stishovite (SiO2) [P42/mnm] by non-SCC DFTB (tight binding) → total-energy difference E − E_Imma 154.2 meV atom⁻¹
spinel Cd$_2$O$_4$Sn by MACE-MPA-0 (machine-learned potential) → total-energy difference E − E_Imma 104.1 meV atom⁻¹
cubic CuIn [#221] by MACE-MPA-0 (machine-learned potential) → total-energy difference E − E_Imma 37.53 meV atom⁻¹
hexagonal AlSe$_3$Y [#194] by revTPSS (remark: doubtful: it includes the strain energy of another functional's geometry) → total-energy difference E − E_Imma -26.17 meV atom⁻¹
cubic perovskite O$_3$RuSr by r2SCAN (remark: doubtful: it includes the strain energy of another functional's geometry) → total-energy difference E − E_Imma 22.64 meV atom⁻¹
tetragonal O$_3$SnSr by PBE → total-energy difference E − E_Imma 5.56 meV atom⁻¹
SrZrO3 [Pnma] by PBEsol → total-energy difference E − E_Imma -5.17 meV atom⁻¹
rhombohedral BaO$_3$Sn [#167] by PBEsol → total-energy difference E − E_Imma 0.06 meV atom⁻¹